DFT results

InGaZnO4 (indium gallium zinc oxide) in P2/m, oxygen-hydrogen pair (O(i)–H(i)), Ga and Zn ordered in rows, charge +1, C1 symmetry, atom: the defect's H, with 1 O as neighbours / r²SCAN / on-site force constant along the stiffest axis (all other atoms fixed): 37.9 eV/Å² / on-site IFC (intermediate axis, other atoms fixed): 3.94 eV/Å² / on-site IFC (softest axis, other atoms fixed): 3.19 eV/Å² / E_ZP(H) − E_ZP(D) in the harmonic approximation: 91 meV
β-Si3N4 in P63/m, B on Si's site next to C on N's site, charge +1, spin 1/2, on the N site with 3 Si at a mean 1.73 Å, about C1 symmetry, nucleus: C with 1 N at 1.54 Å and 2 Si at 1.88 Å, part of the defect and with the most spin / DD-PBE0 on HSE06 geometries / ¹³C Fermi contact term a: 139 MHz / ¹³C anisotropic hyperfine parameter b (A∥ = a + 2b): 71.3 MHz / Voronoi atomic spin population ρ: 0.747 electrons
electron-attachment-induced cleavage of vapor-phase RhOCl2 into neutral RhOCl and the atomic chlorine anion / CCSD(T)//ωB97X-D3(BJ) (remark: not checked against measurements; some of this molecule's thresholds have a large triples correction) / 0 K thermochemical threshold energy: -0.64 eV
one added water molecule (whole or as two hydroxyls) in amorphous In-Zn oxide (In:Zn = 5:1), at a site beside a void where it rests at charge 0 as two hydroxyls, with O bonded to Zn at 2.00 Å, In at 2.27 Å, In at 2.28 Å, and O bonded to Zn at 2.10 Å, In at 2.20 Å, In at 2.22 Å, Fermi level at the conduction band minimum, against water vapour / DD-PBE0 (remark: a learned potential made the glass; not checked against measurements, and a related check on crystals missed; without dispersion; one site in one model) / ΔE_f (charge 0): -1.37 eV
gaseous GeH2(AsH3), name: (arsine)dihydridogermanium / ωB97M-V without VV10//ωB97X-D3(BJ) (remark: not checked against measurements) / static isotropic electronic polarizability α_iso: 11.4 Å3
CoAl(110) (Al/Co-terminated) with an acac adlayer, 0.91 nm² cell, acac: acetylacetonate / rev-vdW-DF2 / work function at a coverage of 1.1 per nm²: 4.14 eV / average QTAIM (Bader) charge per adsorbate at 1.1 nm⁻²: -1.84 e
BN in F-43m, sulfur-carbon pair (SN–CN), charge +1, Cs symmetry, atom: the defect's C, with 4 B as neighbours / PBEsol at r²SCAN's lattice / Einstein frequency along the stiffest axis (all other atoms fixed, 96-site supercell, single k-point): 975 1/cm
*SiH2OH → *SiHOH + *H over W(110) / rev-vdW-DF2 (remark: not checked against measurements) / reaction energy relative to isolated adsorbed species, without coadsorbate interactions: -0.40 eV
unmodified WO3(001) in the monoclinic phase, ordered monolayer of the carboxylic acid C12H24O3 (R-COOH → RCOO* + H*, R = 11-hydroxyundecyl, H* on a surface anion) / r²SCAN+rVV10 on rev-vdW-DF2 geometries (remark: not checked against measurements; a small difference, which magnifies errors; at one density or more, protons moved, so the layer isn't quite the equation's product) / energy change per molecule added on taking the packing density from 1.84 to 3.69 per nm² (negative if energy is released): -2.4 eV
HfO2:Gd (Pca2₁, 6.25% cation-site substitution, 1.56% of O sites vacant for charge balance), stress-free, one quasi-random Hf30Gd2O63 cell, uniform polarization reversal with the polar and spacer layers swapping roles / r²SCAN+rVV10 / mean anion displacement relative to the cations: 0.541 Å / effective charge per anion over the polarisation reversal path: -1.94 e
a 2-atom Ti cluster on monolayer MoS2, lowest form found, unreacted with the surface / PBEsol (remark: the same calculation in r2SCAN+rVV10 missed its lab check; rests on an intact structure that is metastable against reacting with the surface) / E_b = [n E_adatom/slab − E_cluster/slab − (n − 1) E_slab]/n: 0.72 eV / ΔE for detaching one adatom to infinite separation on the surface: 1.44 eV / energy per atom relative to the bulk metal: 2.07 eV / per-atom atomisation energy of the adsorbed cluster into gas-phase atoms, leaving the clean slab: 3.75 eV
first intermediate in the aqueous cleavage of the B-N bond of B(NH2)(OH)-NHB(NH2)2 (a cluster model of boron nitride) by acid hydrolysis with H3O⁺, 3 further explicit waters, etchant at 1 mol/L, associative path; at this point: adduct / ωB97M-V/SMD//B3LYP-D4 / B–N(leaving group) Wiberg bond index: 0.89 / charge of the central B in Knizia's intrinsic atomic orbital scheme: 0.84 e / IAO charge q(N) of the leaving atom: -0.86 e
the reaction cyclo[CH(O)CHCHCHCH]* → cyclo[CCHCH(O)CHCH]* + H* on Ru(10-11) / harmonic transition-state theory on r²SCAN+rVV10//rev-vdW-DF2 (remark: the same calculation in rev-vdW-DF2 missed its lab check on barriers) / log10 of the rate constant of the forward reaction in s⁻¹ at 200 °C: 8.3 / log10 of the rate constant of the forward reaction in s⁻¹ at 300 °C: 9.2 / log10 of the rate constant of the forward reaction in s⁻¹ at 400 °C: 9.8 / common logarithm of the rate constant of the back reaction in s⁻¹ per site, at 300 °C and unit coverages: 6.8
O2 interstitial in amorphous Ga2O3, at a site beside a void where it rests at charge 0 as a triplet O2 molecule, with O bonded to no metal, and O bonded to no metal / HSE06 (relaxed in HSE06) (remark: a learned potential made the glass; not checked against measurements, and a related check on crystals missed; one site in one model) / E_CBM - E(0/-2): 1.16 eV / E_CBM - E(0/-1): 1.18 eV / E_CBM - E(-1/-2): 1.14 eV
Wulff shape of monoclinic (P21/c) Hf0.5Zr0.5O2, with water at a chemical potential of -1.5 eV from a free molecule's energy at 0 K, built from the faces (-101), (-111), (001), (010), (011), (100), (101), (110), (111) / r²SCAN+rVV10 (remark: not checked against measurements) / area share of the (011) faces: 10 % / area share of the (110) faces: 10 % / area share of the (101) faces: 0.0 %
dissociation of adsorbed BH3 into adsorbed BH2 and H on Cl-precovered Rh(111) (4.0 Cl atoms per nm²), 1.01 nm² cell / optB88-vdW//rev-vdW-DF2 (remark: the same calculation in rev-vdW-DF2 missed its lab check on clean surfaces' barriers; any barrier to entering the layer is left out) / apparent activation energy relative to the gas-phase reactant: -2.04 eV
bare Pt(111), tetrakis(dimethylamido)hafnium adsorbed on a full inhibitor layer of butanethiol (bound by BuSH → C4H9S* + ½ H2; 5.4 per nm²), less one molecule per cell,, 1.67 nm² cell / r²SCAN+rVV10 (remark: not checked against measurements) / molecular ΔE_ads (negative for binding): -0.76 eV
hydroxylated monoclinic ZrO2(-111), with 4.5 bridging OH per nm², tricarbonyl(trimethylenemethane)ruthenium adsorbed on a full inhibitor layer of trimethoxy(propyl)silane (bound by Si(nPr)(OMe)3 + H* → SiC5H13O2* + CH4O; 2.3 per nm²), less one molecule per cell,, 1.33 nm² cell / HSE06-D3(BJ)//r²SCAN+rVV10 (remark: not checked against measurements) / molecular ΔE_ads (negative for binding): -1.17 eV
orthorhombic (Pca2_1) Hf0.5Zr0.5O2(001) ferroelectric capacitor with Rh(110) electrodes at zero bias, 8 cation planes thick, ordered alloy, fcc Rh strained to fit the film, abrupt single-domain model, polarization counted from cubic fluorite, polarized from bottom to top, with one O moved from the film's outermost layer into the electrode at the bottom interface, one per 79 Å², neutral cell / LDA on r²SCAN+rVV10 geometries (remark: not checked against measurements; the moved atom left the layer that it was put in; an unfinished lab check has two electrodes in the wrong order) / E(O moved into electrode) − E(O on its original site): 2.20 eV
reaction AlH3(N(CH3)3)* → AlH2(N(CH3)3)* + H* on Al/Ni-terminated NiAl(110) precovered with 1.2 acac per nm², 1.64 nm² cell, acac: acetylacetonate / RPBE//rev-vdW-DF2 (remark: the clean surface's cell may differ in width) / ΔΔE_TS (covered − clean, each vs. gas phase): 0.23 eV
Cl-terminated Si(110), reaction PH3(g) + Cl* → PH2* + HCl(g) (exchange with a surface group; the two bonds swap partners) at a surface Si atom, 1.25 nm² cell / r²SCAN+rVV10 (remark: includes the strain of a crowded layer) / zero-point vibrational energy (ZPVE) correction to the barrier height, measured from the adsorbed state: 0.00 eV / ZPE correction to the transition state energy, referenced to the separated reactants: 0.02 eV / zero-point energy correction to the adsorption energy before reaction: 0.03 eV / difference in zero-point energy between the separated products and the separated reactants (products minus reactants): -0.01 eV
interstitial O in a stack of monoclinic HfO2(010) between W(110) electrodes with 5.6 more O per nm², 1.5 Å from the electrode's outer plane at interface 1, 9.4×10¹³ per cm² / HSE06 (remark: one site in one model; only its sign was checked against measurements) / electron barrier shift (positive for an increase in effective work function): 0.04 eV
Zn and Ta co-doped wurtzite AlN (4.17% and 2.08% of cation sites, respectively), stress-free, one quasi-random Al45Zn2TaN48 cell, lowest unconstrained path found for polarization reversal in 48 formula units / HSE06 on r²SCAN+rVV10 geometries (remark: not checked against measurements) / ferroelectric switching barrier: 87.1 meV per formula unit
TiO2(110) (rutile, initially clean) + 1.7 HF(ads) per nm², 1.15 nm² cell / RPBE//r²SCAN+rVV10 (remark: a rebuilt layer, which a real surface needn't reach; sensitive to the slab's thickness) / shift of the vacuum level from the unmodified surface, relative to the potential deep in the slab: 0.04 eV
rutile TiO2 with 2 Lu_Ti and 1 V_O per 12-f.u. cell, lowest arrangement found, stress-free, space group Pm, the ideal rutile cell's axes a ≤ b, single domain at 0 K and fixed strain / r²SCAN+rVV10 with PBEsol's Born charges and ε∞ (remark: this method missed its lab check; the rutile cell can't hold a distortion that may lower it; the cell is polar, so this may be a frozen ferroelectric's response; undoped rutile TiO2 comes out much too soft) / lowest principal static dielectric constant: 25.3 / middle principal value of the diagonalised static permittivity tensor: 55.5 / static dielectric constant ε_s (largest principal component): 61.7
InP (110) surface, no adsorbates, removal of one surface atom as In(g), 1.47 nm² cell / rev-vdW-DF2//r²SCAN+rVV10 (remark: not checked against measurements; an upper bound) / energy of removal at the most favourable site found, using surface ligands where any are needed: 4.62 eV
second intermediate in the cleavage of the Si–O bond of the SiO2 cluster model Si(OH)3-OSi(OH)3 by OH⁻ in aqueous solution, 6 further explicit waters, etchant at 1 mol/L, associative path; at this point: adduct / B3LYP-D4/C-PCM / r(Si–O_leaving): 1.656 Å
Hf0.5Zr0.5O2:Sc (Pca2₁, 6.25% cation-site substitution, 1.56% of O sites vacant for charge balance), clamped to the polar phase's (001) plane at +2% biaxial strain, in its own lowest orientation, one quasi-random Hf15Zr15Sc2O63 cell / r²SCAN+rVV10 (remark: not checked against measurements) / energy difference from the polar Pca2_1 film, E − E_film(Pca2_1): -14.6 meV per formula unit
a 3-atom Cu cluster on monolayer WS2, unreacted with the surface / PBEsol (remark: the same calculation in r2SCAN+rVV10 missed its lab check) / energy of the heaped or upright form less the flat-lying form: -0.26 eV
cubic diamond (C), vacancy-silicon pair (VC–SiC), in its lowest form at each charge / r²SCAN / lowest of the three principal elastic dipole components, charge -2, Fermi level pinned to the VBM (positive = lattice dilation): -24.4 eV / intermediate principal value of the force dipole tensor (elastic dipole, positive for dilation of the crystal) in the -2 charge state, E_F at the valence band top: 25.4 eV / highest elastic dipole principal value for the defect with charge -2, Fermi level at the top of the valence band (expansion positive): 25.4 eV
4H-SiC, nitrogen-arsenic pair (NC–AsSi), 4H polytype, charge +1, spin 1/2, on the hexagonal site of C and the quasi-cubic site of Si, about Cs symmetry, nucleus: C with 3 Si at 1.88 to 1.91 Å and 1 As at 1.92 Å, 1.92 Å from the atom with the most spin, mean of 2 alike / DD-PBE0 on HSE06 geometries / ¹³C Fermi contact term a: 12.4 MHz / ¹³C anisotropic hyperfine parameter b (A∥ = a + 2b): 5.00 MHz / Voronoi atomic spin population ρ: 0.051 electrons
isolated neutral Zn–Rh diatomic system, lowest electronic state found, relative to the separate atoms / scalar-relativistic MP2 (remark: not checked against measurements; less sure, as one determinant describes the pair poorly) / E_int at R = 1.2 Å: 54.53 eV